Task: estimate the r2SCAN+U result for FeLi5Si2O8 in C2.
Answer: net magnetic moment μ 0.00 μB/atom

Task: estimate the r2SCAN+rVV10 shifted to the HSE06 gap result for Ra2TeSe2 in I4/mmm.
Answer: n_o(589 nm) 2.41 and refractive index at 589 nm for light polarized along c 3.72

Task: estimate the DFT (r2SCAN) result for Y3Ni2PdAl3 in P-62m.
Answer: Pd–Al nearest-neighbor distance 2.60 Å, Ni–Al nearest-neighbor distance 2.72 Å and Y–Ni nearest-neighbor distance 2.88 Å

Q: What does DFT (r2SCAN) give for Cu4Y8SrBa3O20 in Pm?
A: The Cu–O nearest-neighbor distance is 1.96 Å, the Y–O nearest-neighbor distance is 2.27 Å, the Sr–O nearest-neighbor distance is 2.51 Å and the Ba–O nearest-neighbor distance is 2.56 Å.

Q: What does r2SCAN+U+rVV10 give for VMnK2Br6 in P2_1/c?
A: The ΔH_f is -1.52 eV per atom.

Q: What does hybrid DFT (HSE06) give for Ca4CrN4 in P-1?
A: The calculated band gap is 1.45 eV.

Q: What does r2SCAN+rVV10 give for CdKAsCl6 in P312?
A: The calculated min. direct gap is 3.76 eV.

Task: estimate the DFT (r2SCAN) result for FrInS2O8 in C2/m.
Answer: E(VB) − E(VB−1) 0.10 eV

Task: estimate the DFT (r2SCAN) result for Np2BaCsO7 in P4/mmm.
Answer: ΔH_f -3.06 eV per atom

Q: What does DFT (r2SCAN) give for CaMnCuGe2 in I-4m2?
A: The ⟨V_Bader⟩(Ca) is 13.9 Å³, the ⟨V_Bader⟩(Mn) is 14.3 Å³, the ⟨V_Bader⟩(Cu) is 15.9 Å³ and the ⟨V_Bader⟩(Ge) is 23.5 Å³.

Q: What does DFT (r2SCAN) give for Th2O9P2 in Cmce?
A: The oxygen 2p occupation number per atom is 4.8 and the mean energy of the filled oxygen 2p states measured from the valence band edge is -2.31 eV.

Q: What does DFT (r2SCAN) give for Zn2AgIr in P4/mmm?
A: The wavelength of the dip in reflectivity is 390 nm and the reflectance at the dip is 35 %.